First-principles data

Formula & Space group & Case & Theory & Result \\
\hline
InC(0001) slab & P6₃/mmc & 7.5 Å film & revPBE+D3(BJ) & work function 4.3 eV \\
TlAs & - & (110) film, about 9 Å thick, with P for the outermost As & r²SCAN+D3(BJ) & electron affinity 4.6 eV \\
Mg3ZnO4 & P3m1 & (11-20) surface, 8.2 Å film & r²SCAN+D4 & electron affinity 2.9 eV \\
T2-MgAl2C2 & P-3m1 & (10-11) surface, 10.5 Å film & GGA-PBE & surface energy 1.4 J/m2 \\